freestanding 1L h-BN, recoil ejection of B from the surface, kick 50° from the outward normal at a random open azimuth to the B atom, which has 3 B-N bonds to the surface and is outermost, 4.06 nm² cell at 0 K, one trajectory after a recoil of 20.46 eV
functional: r2SCAN molecular dynamics
highest force resisting the escape of B from the surface: 6.27 eV/Å
height gained by the boron atom at the force maximum: 1.36 Å
angle between the flight direction and the surface normal as the B comes clear: 75 degrees
parallel kinetic energy E$_{∥}$ of B on clearing the surface: 1.01 eV
lattice kinetic energy as the departing B atom clears the slab: 1.58 eV
max. displacement in the slab as the B gets clear: 1.03 Å